Simulation summary

Task: estimate the r2SCAN on HSE06 geometries result for N on O's site next to a vacancy of O in alpha-Al2O3 (R-3c) (charge +2, spin 1/2, about C1 symmetry, nucleus: Al with 5 O at 1.86 to 1.97 Å and 1 N at 2.00 Å, 2.0 Å from the atom with the most spin).
Answer: e²qQ/h of ²⁷Al -1.57 MHz and Voronoi atomic spin population ρ 0.004 electrons

Q: What does HSE06 give for nitrogen-site carbon in wurtzite AlN (P6_3mc, no. 186) (charge +2, spin 1/2, about Cs symmetry, nucleus: Al with 3 N at 1.85 to 1.88 Å and 1 C at 1.95 Å, 1.95 Å from the atom with the most spin) (remark: this charge is never the stable one; the ground state is unsure)?
A: The e²qQ/h of ²⁷Al is 5.19 MHz, the EFG asymmetry parameter η is 0.04, the Voronoi atomic spin population ρ is 0.006 electrons, the integrated s spin density inside the atomic PAW sphere is -0.002 electrons, the l = 1 component of the spin population in the atom's PAW sphere is -0.004 electrons and the d-orbital spin population in the atom's PAW sphere is 0.003 electrons.